We ran DFT-PBEsol on In_Au in Au2Cu (space group P-3m1, no. 164) (sublattice concentration 1/18) and found that its near-Fermi-level density of states (DOS, window half-width ≈ 0.4 eV) is 0.302 states/eV per atom.